ZrHfSe3Te (No. 156), neutral Se vacancy (site 3 of 3), supercell of 24 atoms by r2SCAN+D3(BJ) → density of electronic states g(E) within roughly 0.4 eV on either side of the Fermi level 0.379 states/eV per atom
W2NbS3Se3, atomically thin sheet by DFT (PBEsol) → density of electronic states g(E) within roughly 0.4 eV on either side of the Fermi level 0.360 states/eV per atom
Al5Co4Nb2Ti (No. 6) by DFT (PBEsol) → density of electronic states g(E) within roughly 0.4 eV on either side of the Fermi level 0.778 states/eV per atom, energy relative to the composition-weighted average of Ti3Co4Al5 and Nb3Co4Al5 in their Pm forms -6.264 meV/atom
NbTi2ZrB8 (No. 65) by DFT (r2SCAN) → density of electronic states g(E) within roughly 0.4 eV on either side of the Fermi level 0.197 states/eV per atom, energy relative to the composition-weighted average of ZrNb3B8 and ZrTi3B8 in their P6/mmm forms -9.910 meV/atom
ZnAl7Th4 (No. 35), close dopant pair by DFT (PBEsol) → density of electronic states g(E) within roughly 0.4 eV on either side of the Fermi level 0.849 states/eV per atom, E_int of the pair (< 0 for attraction) -0.009 eV
InAl5As6 (P-3m1), Pb substituting for Al (site 2 of 3), 5% Pb by DFT (PBE) → density of electronic states g(E) within roughly 0.4 eV on either side of the Fermi level 0.317 states/eV per atom
Ru3YB2 (No. 191) by rev-vdW-DF2 → density of electronic states g(E) within roughly 0.4 eV on either side of the Fermi level 0.685 states/eV per atom
Ta3CN2 (R32), Mo substituting for Ta, 1 in 12 by DFT (r2SCAN) → density of electronic states g(E) within roughly 0.4 eV on either side of the Fermi level 0.382 states/eV per atom
HfY (No. 12) by DFT (PBE) → density of electronic states g(E) within roughly 0.4 eV on either side of the Fermi level 1.182 states/eV per atom
W2Zr (No. 141), neutral W-on-Zr antisite defect, biaxial ε∥ = -2.4% on (001), 24 atoms/cell by LAK → density of electronic states g(E) within roughly 0.4 eV on either side of the Fermi level 0.416 states/eV per atom
ordered Ta0.5Nb0.5P (No. 25), Hf-on-Ta substitution (site 3 of 4), with 12.5% hafnium by DFT (PBE) → density of electronic states g(E) within roughly 0.4 eV on either side of the Fermi level 0.267 states/eV per atom
Zr2CN (No. 123), O-on-C substitution, 1 of 8 replaced by DFT (r2SCAN) → density of electronic states g(E) within roughly 0.4 eV on either side of the Fermi level 0.266 states/eV per atom